DFT results

Ba3 Br4 Pd1 (I4/mcm) by r2SCAN+rVV10 (remark: the crystal is unstable) -> reaction energy for loss of bromine as a solid 2.93 eV per Br atom